HfO2 (amorphous, initially bare) after 2-for-1 substitution of Br for O at 0.8 O sites per square nanometer, periodic surface cell, 1.20 nm² in area / rev-vdW-DF2//r2SCAN+rVV10 (remark: one patch of a glass that a learned potential made) / shift of the vacuum level from the unmodified surface (against the potential deep in the slab) 0.46 eV
the reaction Ti(N(CH3)2)* → Ti(CH3NCH2)* + H* on Si-terminated C54-TiSi2(111) / rev-vdW-DF2 (remark: this method puts whole depositions too far uphill) / reaction energy (each species adsorbed separately) 0.48 eV